Crystal, Symmetry, Method, Remark, Result
LiMnBr3, P21/m, HSE06, -, calculated smallest direct gap 4.88 eV
Ti6Mn5Si, Pmmn, r2SCAN, -, elastic tensor component C44 79.4 GPa; elastic tensor component C55 79.3 GPa; elastic tensor component C66 65.3 GPa
CsRb3Cu2As2, Pm, r²SCAN+rVV10, -, minimum copper–arsenic bond distance d_min 2.32 Å; minimum rubidium–copper bond distance d_min 3.51 Å; minimum rubidium–arsenic bond distance d_min 3.53 Å; minimum cesium–copper bond distance d_min 3.58 Å
Nb4MoRu, P4/mmm, r2SCAN, -, DOS at the Fermi level 0.48 per eV per atom
AgSiF6, P-1, r2SCAN, -, elastic tensor component C45 5.2 GPa; elastic tensor component C46 -13.0 GPa; elastic tensor component C56 -16.2 GPa
TiMnCo2Rh2Al2, P-4m2, r2SCAN, -, Im ε_inter at ħω = 0.5 eV 24; Im ε_inter at ħω = 0.75 eV 21; Im ε_inter at ħω = 1 eV 24; Im ε_inter at ħω = 1.25 eV 22; Im ε_inter at ħω = 1.5 eV 22; Im ε_inter at ħω = 2 eV 24
Sc2Co3Zn, P63/mmc, r2SCAN, -, net magnetization 0.61 μB/atom
UCo3B2, P6/mmm, r2SCAN, -, Im ε_inter at ħω = 0.5 eV 47; Im ε_inter at ħω = 0.75 eV 41; Im ε_inter at ħω = 1 eV 39; Im ε_inter at ħω = 1.25 eV 39; Im ε_inter at ħω = 1.5 eV 38; Im ε_inter at ħω = 2 eV 26
C7H3NO4Pb, P21/c, r²SCAN with spin–orbit coupling, -, spin splitting ΔEVB 0.00 meV; linear-in-k valence-band spin-splitting parameter 0.00 eV Å; SOC-induced conduction-band spin splitting 0.00 meV; linear spin-splitting coefficient of the conduction band 0.00 eV Å
Ti3Fe2Ga, P4/mmm, r2SCAN, -, absorption cross section per unit volume of a small sphere in water from 400 to 700 nm 11 μm²/μm³; absorption cross section per unit volume of a small sphere in water from 700 to 1350 nm 4.2 μm²/μm³
Au2In2Bi, Cmc21, r2SCAN, elastically unstable, elastic tensor component C44 -1.9 GPa; elastic tensor component C55 25.6 GPa; elastic tensor component C66 30.4 GPa
ordered Mg0.125Zn0.875, Fm-3m, r2SCAN, -, real part of the dielectric function at 633 nm -35; ε2 at 633 nm 8.8
Ag2AlSbTe4, I-4, r²SCAN+rVV10, -, electron effective mass 0.94 m0
BaRh3BAs, Cmcm, r2SCAN, -, As 4s PDOS per atom integrated over occupied states 1.6; occupied As 4s band center relative to the Fermi level -12.03 eV; As 4p PDOS per atom integrated over occupied states 3.6; occupied As 4p band center relative to the Fermi level -4.38 eV
Ti2CuH2, I4/mmm, r2SCAN, -, Im ε_inter at ħω = 3 eV 9.4; Im ε_inter at ħω = 5 eV 5.5
Ba6Sn2NS, Fm-3m, r²SCAN+rVV10, -, Im ε_inter at ħω = 3 eV 8.9; Im ε_inter at ħω = 5 eV 3.3
C7H16B9N, Cc, r²SCAN+rVV10 shifted to the HSE06 gap, -, direct-transition absorption onset at α = 1 × 10⁴ cm⁻¹ 3.47 eV; calculated blueshift of the absorption onset from the bandgap 0.01 eV; direct-transition absorption onset at α = 10 × 10⁴ cm⁻¹ 3.51 eV; α at 589 nm (direct transitions only) 0.00 per μm; photovoltaic efficiency limit of a 0.5 μm film from direct optical transitions 1.0 %
SrMgAsF, P4/nmm, r²SCAN shifted to the HSE06 gap, -, calculated blueshift of the absorption onset from the bandgap 0.77 eV; direct-transition absorption onset at α = 10 × 10⁴ cm⁻¹ 3.47 eV; α at 589 nm (direct transitions only) 0.00 per μm; photovoltaic efficiency limit of a 0.5 μm film from direct optical transitions 5.1 %
K2LiInF6, Fm-3m, HSE06, -, calculated band gap Eg 7.87 eV
RbLi6SbO6, R-3m, r2SCAN, -, modulus of elasticity in shear 62.4 GPa; modulus of elasticity in tension 154 GPa; Poisson coefficient 0.24; volumetric mass density 4.02 g cm⁻³; incompressibility K 97.5 GPa; universal anisotropy index A^U 0.42
Ba2ZnV2O8, P21/c, HSE06, -, calculated smallest direct gap 5.16 eV; calculated band gap with SOC 5.15 eV
Mn2RhPt, P4/mmm, r2SCAN, -, unscreened intraband plasma energy 4.13 eV; lowest bare plasma energy over all polarisations 3.45 eV; lowest plasmon energy ħω_pl 21.80 eV; solar absorptivity of the opaque material 40 %; T_lum (film thickness 10 nm) 9 %; hyperbolic window width 0.00 eV
Fr2K4Zn2O5, C2/m, r2SCAN, -, minimum zinc–oxygen bond distance d_min 1.87 Å; minimum potassium–oxygen bond distance d_min 2.62 Å; minimum francium–oxygen bond distance d_min 3.09 Å
La2Au5Zn5, Pmmm, r2SCAN, -, La 5d PDOS per atom integrated over occupied states 2.6; occupied La 5d band center relative to the Fermi level -2.54 eV; La 4f PDOS per atom integrated over occupied states 0.2; occupied La 4f band center relative to the Fermi level -2.45 eV; Au 5d PDOS per atom integrated over occupied states 9.7; occupied Au 5d band center relative to the Fermi level -4.99 eV